Ag5Mg4Zr [P4/mmm] by r2SCAN+rVV10 -> density of states within about 0.2 eV of the Fermi level 0.460 states/eV per atom
AlAuHg2S4 [I-42m] by r²SCAN -> energy of formation -0.46 eV per atom
Cl3H4NPb [R3] by rev-vdW-DF2 (remark: without LO-TO splitting) -> top optical phonon 3281 cm⁻¹
Pb3SnS4 [Cmmm], at 4.5 GPa by PBEsol -> volume 23.6 Å³ per atom
La3Li3Pd2PtSi3 [Imm2] by B3LYP -> calculated band gap 0.81 eV
C14H14F2N2OZn [P-1] by r2SCAN+D3(BJ) -> volume 9.2 Å³ per atom
MnNiSc2 [P4/mmm] by PBEsol -> bulk modulus 90 GPa
MgPb3Sr2 [Cm] by r²SCAN -> volume 32.5 Å³ per atom
AuHf3 [P4/mmm] by OFR2 -> volume 20.2 Å³ per atom
GePt2S4Se2 [P3m1], on the lattice of SnPt2S4Se2 by r2SCAN+rVV10 -> onset of strong absorption (10 per μm) 1.430 eV, reflectance at 589 nm 44.49 %, refractive index at 589 nm 4.058, extinction coefficient at 589 nm 1.912, refractive index at 193 nm 2.147, extinction coefficient at 193 nm 1.877
AgCoCu3 [R3m] by PBEsol -> energy of formation 0.17 eV per atom
As2CdRb4 [R-3m], on the lattice of K4CdAs2 by r²SCAN -> bulk modulus 23 GPa
LiSe2V [R3m] by PET-OMAD-S (machine-learned potential) -> shear modulus (Hill average) 45.61 GPa, Young's modulus (Hill average) 112.0 GPa, elastic constant C11 150.0 GPa, elastic constant C12 42.88 GPa, elastic constant C13 30.22 GPa, elastic constant C33 117.0 GPa
PS2 [C2], on the lattice of AsS2 by r2SCAN0 -> calculated smallest direct gap 3.890 eV
Pb2SSe4Te3Zn6 [Fmm2] by HSE06 -> calculated band gap 1.71 eV
Al7Cu4NiRh2 [C2/m] by SOGGA (remark: doubtful: it includes the strain energy of another functional's geometry) -> energy of formation -0.54 eV per atom